orthorhombic ordered YSc<sub>2.5</sub>In<sub>0.5</sub>N<sub>4</sub> (C222) was studied in r2SCAN meta-GGA, where its directionally averaged hole effective mass (harmonic mean) equals 0.402 m0.
Within DFT (PBEsol), a sheet of ZrTiSeS3O2 (+4% biaxial strain in its plane) (remark: doubtful) is found to have an E<sub>vac</sub> − E<sub>CBM</sub> of 4.65 eV.
Within DFT (PBEsol), monoclinic ordered Sn<sub>0.5</sub>Si<sub>0.5</sub>S<sub>2</sub> (C2) (remark: doubtful) is found to have a directionally averaged hole effective mass (harmonic mean) of 1.423 m0.
Within DFT (PBEsol), tetragonal NbScCa<sub>2</sub>O<sub>6</sub> (I4/m) (remark: doubtful) is found to have a conduction-band effective mass of 0.98 m0.